First-principles data

formula & symmetry & case & method & result \\
\hline
ordered Si$_{0.5}$Sn$_{0.5}$ & F-43m & - & rSCAN & volume per atom 27.1 A^3/atom \\
Hf7ZrC8 & C2/m & at 2.5 GPa & PBE & volume per atom 12.6 A^3/atom \\
Hg3S2Se & Cm & - & PBEsol & total-energy difference E − E(ordered Imm2) 1.786 meV per atom \\
N$_2$OCl & R-3m & - & LDA & E$_f$ 1.38 eV per atom \\